monoclinic Pb2SnMg3As3Sb3 (No. 8) (on the lattice of Cd3SnPb2As3Sb3) was studied in PBEsol, where its bulk modulus equals 35 GPa. Within HSE06, WAs (Pnma) (on the lattice of WP) is found to have a bulk modulus of 352 GPa. Within HSE06, monoclinic BiAg4 (No. 12) is found to have a bulk modulus of 74 GPa. Within PBEsol, hexagonal BiLiBa (No. 194) is found to have a bulk modulus of 30 GPa. Within SevenNet-l3i5 (machine-learned potential), triclinic Ba2SiGeTe6 (No. 2) (P-1 order with 100% unlike pairs) is found to have a bulk modulus of 16 GPa. monoclinic AuPtO2 (No. 10) was studied in PBEsol, where its bulk modulus equals 85 GPa. rhombohedral PdBa2Se (No. 166) was studied in MACE-MPA-0 (machine-learned potential), where its bulk modulus equals 32 GPa. Within PBEsol, monoclinic lutetium dicarbide (LuC2) (No. 15) is found to have a bulk modulus of 114 GPa. trigonal IrLiS2 (No. 164) was studied in r2SCAN, where its bulk modulus equals 81 GPa. Within PBEsol, orthorhombic AgMg3Nb6 (No. 38) (on the lattice of Nb6AgHg3) is found to have a bulk modulus of 104 GPa. Within PET-OMat-S (machine-learned potential), monoclinic AlV5 (No. 12) (on the lattice of Cr5Al) is found to have a bulk modulus of 271 GPa. cubic GaRu3C (No. 221) was studied in PBEsol, where its bulk modulus equals 276 GPa.